DFT results

compound & case & theory & remark & bond length Ni-H [Å] & shortest bond length Ni-Si [Å] & longest bond length Ni-Si [Å] \\
\hline
clean NiSi(010) surface (indexed in Pnma with b as the shortest axis) & surface Ni atom (bonded to H and 4 Si; 0.1 Å above the adsorbate-free surface's top heavy atom; one of 2 alike) beside reacted SiH(NMe2)3 (split into C6H18N3Si (on Si) and H (on Ni)), surface concentration Γ = 0.89 nm⁻² & r2SCAN+rVV10 & the thin slab distorts; the surface is metastable, as it has a lower form; other products may be lower & 1.65 & 2.21 & 2.33 \\